Calculated properties

Calculations on L10 MnPd (uniaxially strained by -0.75% along [110]) with PBEsol yield a magnetization M of 0.00 μ_B/atom.
With HSE06, we obtain for NbFe5 in F-43m (6 GPa) a magnetization M of 2.17 μ_B/atom.
Calculations on Co3InN in Pm-3m (on the lattice of Co3PdN) with BEEF-vdW yield a magnetization M of 0.56 μ_B/atom.
Calculations on MnPt5 in Cmmm with MVS yield a magnetization M of 1.01 μ_B/atom.
With LDA, we obtain for CuNiO2 in C2/m (+0.5% biaxial strain in the (001) plane) a magnetization M of 0.24 μ_B/atom.
With r2SCAN, we obtain for VNi2 in Cmcm a magnetization M of 0.22 μ_B/atom.
Calculations on LiSmS2 in R-3m (under +1.12% shear between [0001] and [11-20]) with r2SCAN yield a magnetization M of 1.25 μ_B/atom.
With PBEsol, we obtain for AgNi2AlO4 in I-42m (in the AgZn2AlO4 lattice) a magnetization M of 0.50 μ_B/atom.
With HISS, we obtain for Sc4TiNbIn6 in I4/mmm (remark: doubtful) a magnetization M of 0.23 μ_B/atom.
With HSE06, we obtain for Rb2VF4 in I4/mmm (-0.5% (001) biaxial strain) a magnetization M of 0.00 μ_B/atom.
With PBEsol+SOC, we obtain for CoNi2Cu in P4/mmm (in the CoPt2Cu lattice) a magnetization M of 0.76 μ_B/atom.
Calculations on Ni2ZrTiO6 in R3 with PBEsol+SOC yield a magnetization M of 0.40 μ_B/atom.